- Ag2BeSnSe4 (space group I-4, No. 82), carriers: holes: HSE hole mass in HSE06, in the lightest direction 0.52 mₑ, hole mass in HSE06, in the heaviest direction 0.80 mₑ, density-of-states mass of the holes in HSE06 0.81 mₑ, assured density-of-states mass of the holes in HSE06 0.81 mₑ, complexity factor of the holes in HSE06 1.3, assured complexity factor of the holes in HSE06 1.3
- Al5As3Se3 (space group Pmm2, No. 25), carriers: holes: HSE hole mass in HSE06, in the lightest direction 0.39 mₑ, assured density-of-states mass of the holes in HSE06 2.32 mₑ, complexity factor of the holes in HSE06 3.2, assured complexity factor of the holes in HSE06 3.2, least vertical distance from the holes' band to the next, near its edge, in HSE06 0.41 eV